Calculated properties

compound  space group  method  remark  result
Ru: the Ru(0001) surface with 3 N and 3 H added, and 1 Ru removed, structure 591b37  -  Ours   (PBEsol)  -  net change in energy since the start 0.26 eV
CuScO$_{2}$ doped to 10^18 cm⁻³ with magnesium and prepared at a growth temperature of 510 °C, a copper share of 1 and an anion share of 0.45  -  HSE06 defect energies in mass-action equilibrium  -  log₁₀ of the free-hole density n$_{h}$ in cm⁻³ 17.32; common logarithm of the compensating charge per cubic centimetre 13.23; chemical-potential supersaturation -0.0554 eV
Hf$_{2}$N$_{2}$ICl  P$\bar{3}$m1  r²SCAN+D4  -  density ρ 7.97 g/cm³
MgLiRbO$_{2}$  I$\bar{4}$m2  DFT (r2SCAN)  -  E$_{form}$ -2.10 eV per atom
PdBa$_{6}$Cs$_{2}$  P$\bar{3}$m1  r²SCAN+rVV10  -  highest magnetic moment on any atom 0.08 Bohr magnetons; magnetization 0.02 T; FM stabilisation energy against the most favourable competing order 82 meV per magnetic atom
cubic LuH$_{2}$ (1 1 1)  -  DFT-PBE  -  E$_{surf}$ 0.85 J/m2
3-fold coordinated V$_{O}$ with neighboring Ta and Sc in HfO$_{2}$ for Δμ(O) = −1.6 eV  -  hybrid DFT (HSE06)  Fermi level 2 eV below the conduction edge  formation energy 4.36 eV
PdLi$_{2}$Cl$_{6}$  C2/m  r²SCAN+rVV10  -  magnetization M 0.00 μ_B/atom
NbAg$_{3}$Se$_{4}$  P$\bar{4}$3m  r²SCAN+rVV10  -  magnetization M 0.00 μ_B/atom
Ni2Sn  P63/mmc  DFT (r2SCAN)  -  E$_{form}$ -0.10 eV per atom
HfCl  R$\bar{3}$m  r²SCAN+rVV10  -  magnetization M 0.00 μ_B/atom
Pt$_{2}$EuSi$_{2}$  P4/nmm  DFT (r2SCAN)  -  magnetization M 0.00 μ_B/atom